r²SCAN gives Y4ZnAl in P4/mmm a magnetic moment per atom of 0.0 μB/atom.

r²SCAN predicts that orthorhombic Fe2ZrIn in No. 51 has a magnetic moment per atom of 0.0 μB/atom.

r²SCAN gives Ba2Fe3B5 in C2 a magnetic moment per atom of 0.0 μB/atom.

r2SCAN+rVV10 gives triclinic C20H28CuN10O8 in No. 2 a magnetic moment per atom of 0.0 μB/atom.